DFT results

Compound; Symmetry; Theory; Remark; Hole effective mass (harmonic mean over directions) [m0]
Ge5SiN8; Pm; rev-vdW-DF2; doubtful; 6.668